formula; system; functional; remark; result
clean TiN(100); "reaction [C5H9O2]* + Mo(CO)6 → [C5H9O2]Mo(CO)5* + CO at a full inhibitor layer of pivalic acid (bound by tBuCOOH → C5H9O2* + ½ H2; 3.9 per nm²), less one molecule per cell,, 1.78 nm² cell, gas at 10 Pa"; transition-state theory on r²SCAN+rVV10; "not checked against measurements; from a constrained structure, not a true saddle; its electronic state is in doubt; with estimated vibrations"; "log10 A (s⁻¹), reaction from the adsorbed state, 250 °C 10.6; log k (base 10, k in s⁻¹) for the surface reaction from the adsorbed state at 250 °C -32.0"
a-SiO2 with an OH site density of 4.1 sites/nm²; "reaction [C8H18O3P]* + Mo(CO)6 → [C8H18O3P]Mo(CO)5* + CO at a full inhibitor layer of octylphosphonic acid (bound by OctPO3H2 + OH* → PC8H18O3* + H2O; 4.1 per nm²), less one molecule per cell,, 1.45 nm² cell, gas at 10 Pa"; transition-state theory on rev-vdW-DF2//r²SCAN+rVV10; "not checked against measurements; an unconfirmed saddle; one patch of a glass that a learned potential made; the reference layer relaxed to a lower form; the slab has a lower form; with estimated vibrations"; "activation energy of the reaction from the adsorbed state, from the local Arrhenius slope at 250 °C 2.01 eV; log k (base 10, k in s⁻¹) for the surface reaction from the adsorbed state at 250 °C -7.2; log10 of the reverse rate constant in s⁻¹ at 250 °C 9.3; log10 of the reaction probability at 250 °C -20.6"
a-HfO2 with an OH site density of 6.7 sites/nm²; "reaction [CH3S]* + HfCl4 → Cl* + [CH3S]HfCl3 at a full inhibitor layer of methanethiol (bound by MeSH + OH* → CH3S* + H2O; 3.3 per nm²), less one molecule per cell,, 1.19 nm² cell"; rev-vdW-DF2//r²SCAN+rVV10; "not checked against measurements; one patch of a glass that a learned potential made"; reaction energy between isolated reactants and isolated products 0.12 eV
W(110)-(2×1)-O (0.5 ML, threefold hollow sites); "reaction C4H9S* → C4H9* + S* at a full inhibitor layer of butanethiol (bound by BuSH → C4H9S* + ½ H2; 5.3 per nm²), 1.70 nm² cell"; r²SCAN+rVV10; -; "S–C separation at the saddle point for the bond that breaks 2.65 Å; lower bound on the imaginary frequency along the reaction coordinate at the transition state 115 1/cm"
bare ruthenium(0001); "reaction [C5H14NSi]* + HfCpCl3 → Cl* + [C5H14NSi]Hf(C5H5)Cl2* (HfCpCl3 = trichloro(cyclopentadienyl)hafnium) at a full inhibitor layer of (dimethylamino)trimethylsilane (bound by SiMe3(NMe2) → SiC5H14N* + ½ H2; 1.9 per nm²), 1.57 nm² cell, gas at 10 Pa"; transition-state theory on r²SCAN+rVV10; "not checked against measurements; an unconfirmed saddle; with estimated vibrations"; "log10 A (s⁻¹), reaction from the adsorbed state, 250 °C 11.8; log k (base 10, k in s⁻¹) for the surface reaction from the adsorbed state at 250 °C 1.8"